Q: What does HSE06 give for ZnSe<sub>7</sub> in C2?
A: The computed band gap E<sub>g</sub> is 1.83 eV.

Task: estimate the a learned potential, quasi-harmonic to first order, on a structure that the potential relaxed and DFT didn't result for MoAl<sub>11</sub> in P-31m.
Answer: mean linear thermal expansivity at 300 K calculated with a machine-learned force field (MLFF) 17.2 ppm/°C, mean Grüneisen constant at 300 K using a machine-learned force field 2.07, thermal pressure coefficient αK_T at 300 K (MLIP) 4.89 MPa/K, axial thermal expansivity along a at T = 300 K using a machine-learned force field 16.1 ppm/°C, coefficient of thermal expansion in the b direction at 300 K calculated with a machine learning interatomic potential 16.1 ppm/°C and thermal expansion coefficient along the c axis at 300 K from a machine-learned potential 19.3 ppm/°C

Q: What does r2SCAN+rVV10 give for SnBi in Fm-3m?
A: The formation energy is 0.07 eV atom⁻¹.

Q: What does r2SCAN give for RbOH in Cmc21?
A: The computed direct gap E<sub>g</sub>^dir is 4.33 eV.

Task: estimate the r2SCAN+rVV10 result for CsTlI₂ in P4/mmm.
Answer: mass density 5.90 g/cc, energy above the lowest-energy combination of other phases 20 meV/atom and atomisation energy per atom 2.73 eV atom⁻¹

Task: estimate the HSE06 result for Li<sub>2</sub>BeF<sub>4</sub> in Cmcm.
Answer: computed band gap E<sub>g</sub> 10.64 eV

Task: estimate the linear response in PBEsol result for Sr<sub>2</sub>RhGe in P4/nmm.
Answer: electron-phonon coupling constant λ 0.15

Q: What does r2SCAN give for Ra<sub>2</sub>ZrSe<sub>4</sub> in I4/mmm?
A: The mass density is 6.19 g/cc, the energy above the lowest-energy combination of other phases is -10 meV/atom and the atomisation energy per atom is 4.69 eV atom⁻¹.